Calculated properties

At the DD-RSH-CAM level, a substitutional Te impurity at the Se site in ordered ZnSe₀.₂₅S₀.₇₅ in P4̄3m (an ordered alloy) shows a d_min(Te–S), q = +2 of 2.48 Å and a Te off-site displacement, q = +2 of 0.62 Å. According to DD-RSH-CAM, a substitutional Te impurity at the S site in 1T-hafnium(IV) sulfide has a d_min(Te–S), q = +4 of 2.42 Å, a Te off-site displacement, q = +4 of 1.30 Å, a d_min(Te–Hf), q = 0 of 2.86 Å and a Te off-site displacement, q = 0 of 0.37 Å.